When interstitial C (charge -2; 6.5 Å into the 4H-SiC from the interface; nearest its centre are C at 0.0 Å, C at 1.5 Å and Si at 1.7 Å) in a stack of SiO2 layer on the 4H-SiC(11-20) surface is calculated with PBEsol on HSE06 geometries (remark: atoms' shifts narrowly missed their lab check; one small model of the interface), the defect-induced initial-state C 1s CLS of a single atom at 1.5 Å from the centre of the defect is -1.58 eV, the defect-induced initial-state Si 2p CLS of a single atom at 1.7 Å from the centre of the defect is -1.85 eV, the defect-induced initial-state Si 2p CLS of a single atom at 1.9 Å from the centre of the defect is -0.99 eV, the defect-induced initial-state Si 2p CLS of a single atom at 2.1 Å from the centre of the defect is -0.95 eV, the defect-induced initial-state Si 2p CLS of a single atom at 2.2 Å from the centre of the defect is -0.94 eV and the defect-induced initial-state C 1s CLS of a single atom at 2.4 Å from the centre of the defect is -1.37 eV.